Calculated properties

LAK on r2SCAN geometries gives an In atom (bonded to 6 O; 3.75 Å from the defect) at an O vacancy (charge +2; the missing O was bonded to 3 In and 1 Zn; nearest metals In at 2.2 Å, In at 2.4 Å, In at 2.4 Å, Zn at 2.9 Å and Ga at 3.5 Å) in amorphous oxide with a metal composition of In:Ga:Zn = 2:1:1 (remark: such values missed their lab check, which had only other elements; a learned potential made the glass; includes a lasting rearrangement of the glass) a ¹¹⁵In C_Q of 83 MHz.
RPBE//r2SCAN+rVV10 predicts that the reaction O-H* + O-W(NtBu)2(NMe2)* → (O)2W(NtBu)2* + HNMe2 (later ligand exchange; following O-H* + W(NtBu)2(NMe2)2 → O-W(NtBu)2(NMe2)* + HNMe2; the grafted W is bonded to one O and two OH of the surface) on hydroxylated α-Al2O3(0001), with 15.3 bridging OH per nm² (in-plane supercell area of 1.37 nm²) (remark: r2SCAN+rVV10 missed its lab check on barriers) has an activation energy of 0.19 eV and a reverse barrier from the adsorbed products of 0.15 eV.
hybrid DFT (HSE06) predicts that Mn replacing Ga complexed with a Ga-site vacancy in GaN (charge +2, spin 5/2, about Cs symmetry, nucleus: Ga with 4 N at 1.93 to 1.95 Å, 6.11 Å from the atom with the most spin, mean of 2 alike) (remark: a state with opposed spins is lower; the ground state is unsure; the isotropic part lacks core polarization) has an isotropic hyperfine parameter a(⁶⁹Ga) of -20.3 MHz and a ⁶⁹Ga anisotropic hyperfine parameter b (A∥ = a + 2b) of -0.21 MHz.
DFT (r2SCAN) gives an O atom (bonded to 1 In, 1 Ga and 1 Zn; 2.67 Å from the defect) at an O vacancy holding two H (charge +2; as one H on metal and a hydroxyl; the missing O was bonded to 2 Ga and 1 Zn; nearest metals Ga at 1.7 Å, Zn at 2.1 Å, Ga at 2.9 Å, Ga at 3.1 Å and Zn at 3.3 Å) in amorphous oxide with a metal composition of In:Ga:Zn = 1:2:1 (remark: not checked against measurements; a learned potential made the glass; includes a lasting rearrangement of the glass; without the cell's charged background, about 0.2 eV higher per unit of positive charge; with the core hole its sign may differ) an initial-state contribution to the O 1s binding energy shift from the average over O atoms in the defect-free film of 0.07 eV and a ΔE_B(O 1s, initial state) with respect to the same site in the defect-free cell of 0.00 eV.